Calculated properties

Zr5Se4 (I4/m), -2% uniaxial strain along [110]
functional: GAM
calculated band gap: 0.00 eV

NbBiFe2O6 (R3)
functional: rev-vdW-DF2
remark: doubtful
calculated band gap: 0.00 eV

ordered In0.5Ga0.5As0.25Sb0.75 (R-3m), uniaxially strained by -1.5% along [0001]
functional: LDA
calculated band gap: 0.00 eV

K2TeI2Br2 (Pmmn)
functional: HSE
calculated band gap: 2.46 eV

GaBPAs (R3m), +2.4% (0001) biaxial strain
functional: GGA-PBEsol
calculated band gap: 0.77 eV

LuAsO4 (I41/amd)
functional: DD-PBE0
calculated band gap: 6.89 eV

Al4Au3La2Ge (P-4m2), -3% axial strain along [100] at fixed cross-section
functional: vdW-DF-cx
calculated band gap: 0.00 eV

MoZrN2 (R-3m)
functional: GGA-PBEsol
calculated band gap: 0.00 eV